Simulation summary

* tetragonal ZrO2 (P42/nmc) with Si on 6.25% of cation sites in a layer-by-layer filling of adjacent cation planes normal to the polar phase's b axis, relaxed lattice, Zr30Si2O64 simulation cell: HSE06 on r2SCAN+rVV10 geometries (remark: not checked against measurements) E_HOMO − E_HOMO(polar Pca2_1 phase), anion-aligned -0.16 eV, conduction-band offset relative to the polar Pca21 phase (anion-aligned) 0.21 eV